DFT results

OsO2Cl2 (I4/mmm, no. 139), 2D sheet, 1 layer
functional: HSE06+D3(BJ)
remark: doubtful
net magnetization: 0.23 μB per atom